DFT results

an O vacancy near the interface of Hf0.5Zr0.5O2/SiO2 on Si(001), 2.6 Å into the amorphous SiO2 from interface 3, the second interface of SiO2 with Hf0.5Zr0.5O2, at a site bonded to 1 Hf + 1 Si, Fermi level at the VBM of Si, against O2 molecules
functional: DFT-HSE06
remark: one site in one model; not checked against measurements
ΔH_f (q = +2): 5.57 eV
ΔH_f (q = +1): 5.89 eV
ΔH_f (q = 0): 6.22 eV

H-covered (11-20) face of 4H-SiC, reaction SiH2(g) + H* → SiH3* (insertion in a surface bond) at a surface Si atom, lateral cell area of 1.07 nm²
functional: transition-state theory on rev-vdW-DF2//r2SCAN+rVV10
remark: not checked against measurements
log10 of the rate constant in s⁻¹ from the adsorbed state at 1100 °C: 12.5
log10 of the rate constant in s⁻¹ from the adsorbed state at 1350 °C: 12.5
log10 of the rate constant in s⁻¹ from the adsorbed state at 1600 °C: 12.5

amorphous multicomponent oxide with In, Ga and Zn cations in a mole ratio of 5:1:3, O atom (bonded to 1 Ga and 2 Zn; 2.90 Å from the defect) at interstitial H (charge -1; as H on metal; nearest metals In at 2.0 Å, In at 2.1 Å, In at 2.3 Å, Zn at 2.8 Å and Ga at 3.4 Å)
functional: LAK on r2SCAN geometries
remark: such values missed their lab check; a learned potential made the glass; usually not the lowest form at this charge
¹⁷O C_Q: 4.48 MHz

amorphous InGaZnO4 (cooled at 3 K/ps), Ga atom (bonded to 4 O; 2.71 Å from the defect) at an O vacancy holding one H (charge +1; as H on metal; the missing O was bonded to 3 Ga; nearest metals Ga at 1.6 Å, Ga at 2.1 Å, Ga at 2.7 Å, Ga at 2.8 Å and In at 3.3 Å)
functional: DFT-r2SCAN
remark: not checked against measurements; a learned potential made the glass; includes a lasting rearrangement of the glass; without the cell's charged background, about 0.2 eV higher per unit of positive charge; with the core hole its sign may differ
Ga 1s binding energy shift without final-state effects, relative to the Ga average in the defect-free film: 0.15 eV
Ga 1s BE shift (initial state only, same atom, defective minus pristine): 0.10 eV

the gas-phase dissociative electron attachment e⁻ + MoCp2(OMe) → MoCp(OMe) + Cp⁻
functional: B2GP-PLYP-D3(BJ)//ωB97X-D3(BJ)
remark: not checked against measurements
reaction threshold energy from thermochemistry at 0 K: 1.55 eV

bare Mo(110), C atom (bonded to 3 H and Al, and to Mo of the surface; one of 3 alike) of intact adsorbed AlMe3, coverage 0.89 per nm²
functional: r2SCAN ΔSCF on r2SCAN+rVV10 geometries
remark: its lab check passed, but had no case like this; at best metastable, as a reacted form is lower
C 1s core-electron binding energy (CEBE) from E_F on a scale anchored to one measured line: 283.46 eV

TiI4 adsorbed on α-quartz SiO2(0001) with 9.7 geminal silanols per nm², coverage 0.70 per nm², intact
functional: r2SCAN+rVV10
shortest bond length between an Ti atom of the adsorbate and an O atom of the surface: 2.35 angstrom
shortest H···I hydrogen-bond distance (surface O-H donor): 2.75 angstrom
largest change in I–Ti bond distance upon adsorption: 0.064 angstrom

fluorinated (-111)-oriented slab of monoclinic HfO₂ with 18.3 × 10¹⁴ fluorine atoms per cm², reaction HfCl3* + F* + SiCl4(g) → HfCl4* + SiFCl3(g) at a top Hf atom (originally bonded to already come out onto the surface, 6.3 Å from its site, and has 6 F), restructured surface, 1.31 nm² supercell
functional: ωB97M-V//r2SCAN+rVV10
remark: not checked against measurements; a state may be metastable; includes a rearrangement of the surface; the surface has many rebuilt forms, and lower ones may exist; the surface is metastable, as it has a lower form
ligand-uptake reaction energy: -0.01 eV

the gas-phase dissociative electron attachment e⁻ + SMe → CH3 + S⁻, parent molecule: methanethiyl radical
functional: PBE0-D3(BJ)//ωB97X-D3(BJ)
remark: not checked against measurements
reaction threshold energy from thermochemistry at 0 K: 1.10 eV

gas-phase ion-pair formation e⁻ + HfF2(NMe2) → HfF2⁺ + NMe2⁻ + e⁻
functional: B2GP-PLYP-D3(BJ)//ωB97X-D3(BJ)
remark: not checked against measurements
reaction threshold energy from thermochemistry at 0 K: 11.24 eV

Ta-substituted θ-CuAl₂(001) (Al-terminated, one Al → Ta, site depth 4.7 Å)
functional: rev-vdW-DF2
remark: this method missed its lab check on pure metals
substitution energy of Ta for Al relative to bulk Ta and bulk Al: 0.48 eV

ZnTe [F-43m], interstitial Cu at the intrinsic stacking fault on (111), charge +1
functional: DFT-r2SCAN
remark: not checked against measurements
minimum segregation energy over sites in the planar fault, for the side of the polar fault on which the defect has the lower energy, negative if bound to the fault: -0.050 eV